{"compound": "bare Si(100), with buckled dimers (p(2×2))", "system": "band of the rock of CH3 bonded to C (mixed with the C-C stretch of CH3 bonded to C; N-C stretch of CH3 bonded to N; the 3rd highest in wavenumber of 4 such; 2 modes per cell) at the reacting site after the step Hf(NEtMe)4 → Hf(NEtMe)3* + NEtMe*, 1.2 nm² cell", "method": "r²SCAN+rVV10", "remark": "not checked against measurements; this method's intensities are noisy on Si and Ge, and weak ones by twofold or more; the product may have lower forms", "integrated IR absorption intensity per cell, polarised along the surface normal [km/mol]": 17}